Simulation summary

PET-OMat-S (machine-learned potential) predicts that the (1 1 0) facet of Y5Pd4Ga intermetallic (space group P4/mmm, no. 123) (4.9 Å slab) has a surface energy per unit area of 0.9 J/m2.